First-principles data

Compound	Space group	System	Method	Remark	Formation energy [eV/atom]
WTaHfN3	P3m1	-	r²SCAN	-	-0.9
Mo2TaCN2	P3m1	-	PET-OMat-S (machine-learned potential)	-	-0.5
PtLaGeN	P4/nmm	-	GGA-PBEsol	-	-1.0
Cu4ZnAl	P-1	-	GGA-PBEsol	doubtful: it relaxed to a cell whose proportions differ from the given one's by over 8%	-0.1
Pb3Hg5Se8	P3m1	-	PET-OMAD-S (machine-learned potential)	-	-0.2
SmMnGa	P4/nmm	-	MACE-MPA-0 (machine-learned potential)	-	-0.3
Al5Ni3PtIr	P4mm	-	HSE	doubtful: it includes the strain energy of another functional's geometry	-0.9
Al5Ni2PtCo2	P4mm	-	mBEEF	-	-0.8
PbCo2Nb	Fm-3m	-	SCAN	-	0.2
Mg4La2AuAg	Amm2	Amm2 order with 44% unlike pairs	GGA-PBEsol	-	-0.4
CoIrMnGe	F-43m	-	PET-OMat-S (machine-learned potential)	-	-0.2
IrPt9Mg2	P4/mmm	-	GGA-PBEsol	-	-0.3